Simulation summary

| Compound | Space group | Case | Theory | Remark | Result |
|---|---|---|---|---|---|
| tetragonal (P42/nmc) Hf₀.₅Zr₀.₅O₂ co-doped with 6.25 at.% Ca and 6.25 at.% W (cation basis) | - | stress-free, one quasi-random Hf14Zr14Ca2W2O64 cell | r²SCAN+rVV10 | the tetragonal cell is distorted, and is tetragonal only on average | average Bader charge of Ca 1.60 e; average Bader charge of Hf 2.73 e; average Bader charge of Zr 2.70 e; average Bader charge of W 3.13 e; average Bader charge of O -1.34 e |
| gas-phase dissociation Ru(acac)2 → Ru(acac) + acac | - | acac: acetylacetonato | B2GP-PLYP-D3(BJ)//ωB97X-D3(BJ) | not checked against measurements; a ground state's spin is unsure | bond strength (BDE, 0 K) 4.69 eV |
| amorphous InGaZnO_x (In/Ga/Zn molar ratio 1/3/2) | - | O atom (neighbours Ga at 1.84 Å (which has 3 O), Ga at 1.92 Å (5 O), Zn at 2.12 Å (4 O), In at 2.58 Å (6 O); 3.24 Å from the defect) at an O vacancy (charge +1; the missing O was bonded to 2 Ga and 1 Zn; nearest metals Ga at 1.9 Å, Ga at 1.9 Å, Zn at 2.8 Å, Ga at 3.2 Å and Ga at 3.3 Å) | HSE06 on r²SCAN geometries | not checked against measurements; a learned potential made the glass; this form is never the stable one in HSE06 | ¹⁷O Fermi contact term -22.2 MHz; ¹⁷O hyperfine principal value (smallest in magnitude) -5.4 MHz; intermediate-magnitude principal component of the oxygen-17 hyperfine interaction -5.6 MHz; ¹⁷O HFC tensor principal value of greatest magnitude -55.7 MHz |
| amorphous SiO₂ with 4.1×10¹⁴ OH/cm² | - | reaction GeH4 → GeH3* + H* (with the H going to the surface's O, opening one of the surface's Si-O bonds), 1.45 nm² cell | rev-vdW-DF2//r²SCAN+rVV10 | not checked against measurements; one patch of a glass that a learned potential made; the reference surface relaxed to a lower form; the slab has a lower form | energy of the adsorbed products relative to the separated reactants 0.55 eV |
| dissociative electron attachment to gas-phase CoH(CO)₃ producing CoH(CO)₂⁻ and CO | - | - | B2GP-PLYP-D3(BJ)//ωB97X-D3(BJ) | not checked against measurements; the double hybrid and the other functionals disagree; spin-contaminated | thermochemical threshold E_th(0 K) 2.08 eV |
| (2×1) dimer reconstruction of silicon (100) bearing one chemisorbed hydrogen atom on each dimer atom | - | reaction Si-H* + SiH4 → Si-SiH3* + H2 (ligand exchange on a hydrogen-ended surface), 1.18 nm² cell | rev-vdW-DF2//r²SCAN+rVV10 | not checked against measurements | reactant adsorption energy (negative if bound) -0.22 eV; reaction energy from separated reactants to separated products -0.24 eV; reaction energy from isolated reactants to adsorbed products (before desorption) -0.27 eV; desorption energy of the gaseous byproduct 0.03 eV |
| 4H-SiC(0001), with one H on each top Si atom | - | reaction Si-H* + SiMe3(NMe2) → Si-SiMe3* + HNMe2 (ligand exchange on a hydrogen-ended surface), 0.98 nm² cell | ωB97M-V//r²SCAN+rVV10 | not checked against measurements; on the hexagonally stacked one of this polytype's two terraces | activation energy from the adsorbed state 2.89 eV; transition-state energy relative to the separated reactants 2.36 eV; E_a,rev (from adsorbed products) 1.93 eV; overall kinetic barrier for reaction and desorption (largest cumulative climb between any state and a later one) 2.89 eV |
| NiAl | Pm-3m, no. 221 | crystal surface cut parallel to the (2 2 -1) plane, unreconstructed, vicinal to (110), lowest-energy edge termination in PBEsol at midway chemical potentials, whose least coordinated atom is Al with 7 neighbours, with 0.5 more Al atoms per period than the crystal and its terraces would have | RPBE on rescaled PBEsol geometries | not checked against measurements | electron work function 4.4 eV |
| Al substituting for Hf at the 180° domain wall on (010) in ferroelectric orthorhombic (Pca2_1) Hf₀.₅Zr₀.₅O₂ | - | with the tetragonal pattern kept and the polar layers in register, cations ordered in planes that alternate along c, charge -1, defect at (0, 0, 0) of the non-polar parent's cell, one defect per 53 Å² of wall | LDA on r²SCAN+rVV10 geometries | not checked against measurements; the wall slides freely from some places; the wall is held partway through a step, so it depends on the defects' spacing; uncorrected for its images' field, which can attract the wall | energy of attraction between the defect and the domain wall (negative if they repel) 0.428 eV |
| indium zinc oxide (amorphous, 1 In per 1 Zn) | - | In atom (with a share of the trapped electrons; neighbours O at 2.25, 2.26, 2.31, 2.33 and 2.50 Å; nearest metal Zn at 3.04 Å; 2.6 Å from the defect) at interstitial H (charge -1; as a hydroxyl; nearest metals In at 2.6 Å, Zn at 2.6 Å, In at 2.6 Å, Zn at 2.7 Å and In at 2.9 Å) | r²SCAN | not checked against measurements; a learned potential made the glass; it may ionize in a larger cell; metals trap two of the electrons, and in HSE06 such forms are almost never as stable as charge +1; without the cell's charged background, about 0.2 eV higher per unit of positive charge; with the core hole its sign may differ | In 1s BE shift (initial state only) vs. mean In BE of the defect-free film 0.42 eV; initial-state contribution to the In 1s binding energy shift, referenced to the same atom with no defect present 0.30 eV |
| Ga interstitial in carbon-doped oxide (SiCOH) with CH3:Si = 2:3 | - | charge +1, mean over cells | r²SCAN+rVV10 on r²SCAN geometries | not checked against measurements; the glass is a bond-switching model | barrier for 10 Å migration out of its deepest site 0.75 eV |
| Al in place of one Si atom 0.4 Å below the Si-terminated NbSi2(10-12) surface | - | - | r²SCAN+rVV10 on rescaled rev-vdW-DF2 geometries | the same calculation in rev-vdW-DF2 missed its lab check on pure metals | energy to replace one silicon atom with aluminum using the elemental solids as reservoirs 0.38 eV; energy of segregation from the corresponding site 4.1 Å deep to this site (negative if favorable) 0.05 eV |